Crystal & Symmetry & Functional & Remark & Calculated first bright exciton energy (based on the G0W0 gap) [eV] \\
\hline
MgO4SnZn & Imma, orthorhombic & the Bethe-Salpeter equation (on r2SCAN's bands, from G0W0's gap) & - & 4.45 \\
aragonite-type CO3Pb & - & the Bethe-Salpeter equation (on r2SCAN's bands, from G0W0's gap) & - & 5.35 \\
NdBO3 & Pnma & the Bethe-Salpeter equation (on r2SCAN's bands, from G0W0's gap) & 4f levels left out & 6.85 \\
monoclinic O4WZn & - & the Bethe-Salpeter equation (on r2SCAN's bands, from G0W0's gap) & - & 4.03 \\